Calculated properties

MoNbSe3Te (P-3m1, No. 164), S_{Se} (site 3 of 3), 1 out of 18 by rVV10 => D(E) averaged from about 0.4 eV below to about 0.4 eV above EF 0.482 states/eV per atom
WNi3Zn2 (P4/mmm), (101) surface, 7.7 Å film by r2SCAN+SOC => workfunction 4.5 eV